Simulation summary

Within LDA, a two-dimensional crystal of HfZrSeS5 (Pm) (2 layers) is found to have an ionization potential (IP) of 5.81 eV.
Within r2SCAN, the (100) facet of Zn2CdS3 (Cmc21) (11.9 Å film) is found to have an ionization potential (IP) of 6.52 eV.
The (100) facet of cristobalite-type BAsO4 (4.6 Å film) was studied in PBE, where its ionization potential (IP) equals 6.38 eV.
Within PBEsol+D3(BJ), a two-dimensional crystal of Mg2Zn2Br7Cl is found to have an ionization potential (IP) of 7.22 eV.